PBEsol run on BiLi2TlCl6 (R-3) finished: atomic volume = 28.2 Å³ per atom